Calculated properties

Compound, Symmetry, System, Functional, MLIP energy barrier for hydrogen migration via the vacancy mechanism [eV], MLIP migration energy for three-dimensional vacancy-mediated H diffusion [eV]
CsCl-type cesium hydride, Pm-3m, "ion: H, by: vacancy", the learned potential PET-MAD (on structures that it relaxed and DFT didn't), 0.35, 0.35
orthorhombic perovskite sodium magnesium hydride, -, "ion: H, by: vacancy", the learned potential PET-MAD (on structures that it relaxed and DFT didn't), 0.28, 0.30
RbBaH3, P4/nmm, "ion: H, by: vacancy", the learned potential PET-MAD (on structures that it relaxed and DFT didn't), 0.39, 0.98